tetragonal V₄Al₅ (I4/mmm) by r²SCAN+rVV10 → DOS within ~0.2 eV of EF 0.575 states/eV per atom
tetragonal Hf₅Ru₄Ni(110) slab (P4/mmm), 4.5 Å thick by HSE06 hybrid DFT (remark: doubtful) → DOS within ~0.2 eV of EF 0.480 states/eV per atom
VCo₃, slab cut parallel to the (0001) plane, ca. 14 Å thick, outermost cobalt exchanged for nickel by HSE06 hybrid DFT → DOS within ~0.2 eV of EF 0.432 states/eV per atom
Rh2In5 (C2/m), (001) surface, 14.3 Å film by DFT (PBEsol) → DOS within ~0.2 eV of EF 0.468 states/eV per atom
tetragonal Cs₄CaF₅(001) slab (I4/m), 9.0 Å thick by DFT (PBEsol) → DOS within ~0.2 eV of EF 0.275 states/eV per atom
FeB-type hafnium monosilicide(001) slab (Pnma), 7.8 Å thick by DFT (PBEsol) → DOS within ~0.2 eV of EF 0.792 states/eV per atom
Sc3AgIn2 (P-3m1), (10-10) surface, 4.3 Å film by HSEsol → DOS within ~0.2 eV of EF 0.788 states/eV per atom
orthorhombic Ir₃B₂(010) slab (Fdd2), 9.0 Å thick by r²SCAN+SOC → DOS within ~0.2 eV of EF 0.639 states/eV per atom